Computed values

| Compound | Space group | System | Functional | Electronic DOS in a window of about ±0.2 eV centered on the Fermi energy [states/eV per atom] |
|---|---|---|---|---|
| ordered PtPdGe<sub>0.5</sub>Si<sub>1.5</sub> | Pm, monoclinic | uniaxial strain ε = -3.6% along [100] | SCAN | 0.267 |